Simulation summary

Calculations on Eu$_2$BiSb$_2$ (space group Immm) with DFT (PBEsol) yield a formation energy per atom of -0.86 eV per atom.
With RPA@r²SCAN, we obtain for TiNb$_2$Cu (space group P4mm) a formation energy per atom of 0.04 eV per atom.
Calculations on HfTaW$_2$Si$_4$C$_8$ (space group Cm) with r2SCAN meta-GGA yield a formation energy per atom of 0.01 eV per atom.
Calculations on Pb$_2$CdSnSe$_4$ (space group P3m1) with HSE06 hybrid DFT yield a formation energy per atom of -0.44 eV per atom.